We ran LAK on r2SCAN geometries on an O atom (bonded to 2 Ga and 1 Zn; to 3 Ga and 1 Zn without the defect; 3.12 Å from the defect) at interstitial H (charge +1; as a hydroxyl; nearest metals Ga at 2.4 Å, Ga at 2.5 Å, Ga at 2.7 Å, Ga at 3.1 Å and Ga at 3.4 Å) in non-crystalline Ga-Zn oxide of metal composition Ga:Zn = 5:1 (remark: such values missed their lab check; a learned potential made the glass; includes a lasting rearrangement of the glass) and found that its ¹⁷O quadrupolar coupling constant C_Q is 4.64 MHz.
We ran LAK on r2SCAN geometries on an O atom (bonded to 3 Ga; 2.91 Å from the defect) (the lower in coupling of 2 such) at interstitial H (charge -1; as H on metal; nearest metals Ga at 1.5 Å, Ga at 2.5 Å, Ga at 2.8 Å, Ga at 3.2 Å and Ga at 3.4 Å) in amorphous Ga2O3 (remark: such values missed their lab check; a learned potential made the glass; usually not the lowest form at this charge) and found that its ¹⁷O quadrupolar coupling constant C_Q is 4.95 MHz.
We ran HSE06 on r2SCAN geometries on an O atom (bonded to 1 In and 2 Ga; 2.88 Å from the defect) at an O vacancy (charge 0; the missing O was bonded to 2 In and 2 Ga; nearest metals In at 1.7 Å, Ga at 1.7 Å, In at 2.1 Å, Ga at 2.9 Å and Ga at 3.6 Å) in amorphous In-Ga oxide (In:Ga = 2:1) (remark: such values missed their lab check; a learned potential made the glass; includes a lasting rearrangement of the glass) and found that its ¹⁷O quadrupolar coupling constant C_Q is 5.16 MHz.
When an O atom (bonded to 4 In; 2.78 Å from the defect) at an O vacancy (charge +2; the missing O was bonded to 4 In; nearest metals In at 2.1 Å, In at 2.4 Å, In at 2.6 Å, In at 3.1 Å and In at 3.1 Å) in non-crystalline In-Zn oxide of metal composition In:Zn = 5:1 is calculated with HSE06 on r2SCAN geometries (remark: such values missed their lab check; a learned potential made the glass), the ¹⁷O quadrupolar coupling constant C_Q is 3.35 MHz.
We ran HSE06 on r2SCAN geometries on an O atom (bonded to 1 Ga and 3 Zn; 2.82 Å from the defect) at an O vacancy holding one H (charge +1; as H on metal; the missing O was bonded to 2 Ga and 1 Zn; nearest metals Ga at 1.7 Å, Zn at 2.0 Å, Ga at 2.9 Å, Zn at 3.1 Å and Ga at 3.4 Å) in non-crystalline Ga-Zn oxide of metal composition Ga:Zn = 1:5 (remark: such values missed their lab check; a learned potential made the glass) and found that its ¹⁷O quadrupolar coupling constant C_Q is -3.49 MHz.
We ran HSE06 on r2SCAN geometries on an O atom (bonded to 1 In and 3 Ga; 3.43 Å from the defect) at an O vacancy (charge +2; the missing O was bonded to 2 In and 1 Ga; nearest metals Ga at 2.1 Å, In at 2.2 Å, In at 2.4 Å, Ga at 2.9 Å and Ga at 3.4 Å) in non-crystalline In-Ga oxide of metal composition In:Ga = 1:2 (remark: such values missed their lab check; a learned potential made the glass; the sign means little, as η is near 1) and found that its ¹⁷O quadrupolar coupling constant C_Q is -2.33 MHz.
We ran HSE06 on r2SCAN geometries on an O atom (bonded to 2 Ga and 2 Zn; 3.91 Å from the defect) at an O vacancy holding one H (charge -1; as H on metal; the missing O was bonded to 2 In and 2 Ga; nearest metals Ga at 1.8 Å, In at 2.4 Å, Ga at 2.5 Å, In at 3.1 Å and In at 3.3 Å) in amorphous In-Ga-Zn oxide (In:Ga:Zn = 2:3:1) (remark: such values missed their lab check; a learned potential made the glass; it may ionize in a larger cell; metals trap two of the electrons, and in HSE06 such forms are almost never as stable as charge +1) and found that its ¹⁷O quadrupolar coupling constant C_Q is 3.98 MHz.
We ran LAK on r2SCAN geometries on an O atom (bonded to 1 In, 1 Ga and 2 Zn; 3.80 Å from the defect) at an O vacancy with one H 2.9 Å away (charge -1; as H on metal; the missing O was bonded to 1 Ga and 2 Zn; the metals nearest to the vacant site are Ga at 1.5 Å, Zn at 1.7 Å, Zn at 1.8 Å, Zn at 2.7 Å and Ga at 3.3 Å) in amorphous In-Ga-Zn oxide (In:Ga:Zn = 1:3:6) (remark: such values missed their lab check; a learned potential made the glass; metals trap two of the electrons, and in HSE06 such forms are almost never as stable as charge +1; the sign means little, as η is near 1) and found that its ¹⁷O quadrupolar coupling constant C_Q is 2.65 MHz.